Formula	Method	Remark	n-SBH [eV]	p-SBH [eV]
C49-TiSi2 in contact with InAlP2(110)	r2SCAN with HSE06 band edges	this method failed a lab check: a barrier's change between two contacts on one III–V crystal; this method failed a lab check: a barrier's change between two nitrides or other such compounds on Si or Ge	0.89	1.34
I4/mcm Zr2Si(001) on P21/c NdPO4(001)	r2SCAN+rVV10 with HSE06 band edges	this method failed a lab check: a barrier's change between two metals on one substrate; 4f levels left out	2.17	5.34